Simulation summary

1. Re$_{5}$Ga [Cmmm, orthorhombic]: r²SCAN first-shell Re bond distance (max.) 2.825 Å
2. ReRh$_{2}$ [Cmcm, orthorhombic], (010) biaxial strain, ε = -2%: r²SCAN first-shell Re bond distance (max.) 2.744 Å, strain perpendicular to the (010) plane 1.460 %